r2SCAN gives Mo2NiPt8 [C2/m] a Ni spin moment magnitude (with SOC) of 0.90 μ_B and a total spin moment (SOC included) of 1.08 μB per formula unit.
r2SCAN gives BaIrAgGa2 [P4/mmm] a volume of 24.3 Å3/atom.
r2SCAN gives Ba3Ca2(PO4)3F [P63/m] a F 2p electron count per atom (filled states) of 5.8 and a DOS-weighted average of E − E_VBM over occupied F 2p states of -2.60 eV.
r2SCAN+rVV10 predicts that Li3VO4·8H2O [Pc] has an average Li Bader charge of 0.90 e, an average V Bader charge of 2.26 e, an average O Bader charge of -1.26 e and an average H Bader charge of 0.64 e.